According to r2SCAN molecular dynamics, the recoil ejection of O from the surface of fluorinated m-HfO₂(001) (7.6 bridging F nm⁻²) (velocity given to the O atom at 25° from the outward normal, random unshadowed azimuth, O-Hf bonds to the surface: 2, 0.21 Å beneath the highest atom, 1.06 nm² cell, T = 0 K) (remark: not checked against measurements; a weaker kick sends it skimming sideways, and might free it in the end; from the kinematics of one elastic head-on hit from behind, so not a sputtering threshold) has a minimum He ion energy needed to transfer the threshold recoil energy of 20.0 eV, a minimum Ne ion energy needed to transfer the threshold recoil energy of 13.0 eV, a minimum Ar ion energy needed to transfer the threshold recoil energy of 15.7 eV, a minimum Kr ion energy needed to transfer the threshold recoil energy of 23.8 eV, a minimum Xe ion energy needed to transfer the threshold recoil energy of 33.1 eV and a threshold incident electron energy E_th for knock-on ejection of 86.3 keV.

At the r2SCAN molecular dynamics level, the recoil ejection of Ga from the surface of amorphous InGaZnO₄ bearing OH, in a rearranged configuration (Ga sitting 1.74 Å below the top atom, 4-fold coordinated to substrate O, kicked straight out along the normal, lateral cell area 1.16 nm², 0 K) (remark: not checked against measurements; a learned potential made the glass; from the kinematics of one elastic head-on hit from behind, so not a sputtering threshold) shows a minimum He ion energy needed to transfer the threshold recoil energy of 77.9 eV, a minimum Ne ion energy needed to transfer the threshold recoil energy of 23.0 eV, a minimum Ar ion energy needed to transfer the threshold recoil energy of 17.3 eV, a minimum Kr ion energy needed to transfer the threshold recoil energy of 16.1 eV, a minimum Xe ion energy needed to transfer the threshold recoil energy of 17.7 eV and a threshold incident electron energy E_th for knock-on ejection of 373 keV.

According to r2SCAN molecular dynamics, the recoil ejection of F from the surface of clean Al(110) + 17.8 F/nm² (fluorine at the very top of the slab, attached through 2 F–Al bonds, recoiling perpendicularly outward, 0 K, 0.90 nm² cell) (remark: this method missed its lab check on differences between elements' cohesive energies; the fragment may still share charge with the slab where its flight was stopped; from the kinematics of one elastic head-on hit from behind, so not a sputtering threshold) has a minimum He ion energy needed to transfer the threshold recoil energy of 17.0 eV, a minimum Ne ion energy needed to transfer the threshold recoil energy of 9.81 eV, a minimum Ar ion energy needed to transfer the threshold recoil energy of 11.2 eV, a minimum Kr ion energy needed to transfer the threshold recoil energy of 16.3 eV, a minimum Xe ion energy needed to transfer the threshold recoil energy of 22.2 eV and a threshold incident electron energy E_th for knock-on ejection of 78.8 keV.

According to r2SCAN molecular dynamics, the recoil ejection of B from the surface of free-standing single-layer hexagonal BN (recoil of the topmost B atom (3 B-N bonds to the surface) at 25° to the outward normal, random open azimuth, 4.06 nm² supercell at 0 K) (remark: from the kinematics of one elastic head-on hit from behind, so not a sputtering threshold) has a minimum He ion energy needed to transfer the threshold recoil energy of 26.2 eV, a minimum Ne ion energy needed to transfer the threshold recoil energy of 22.7 eV, a minimum Ar ion energy needed to transfer the threshold recoil energy of 30.8 eV, a minimum Kr ion energy needed to transfer the threshold recoil energy of 51.0 eV, a minimum Xe ion energy needed to transfer the threshold recoil energy of 73.5 eV and a threshold incident electron energy E_th for knock-on ejection of 93.3 keV.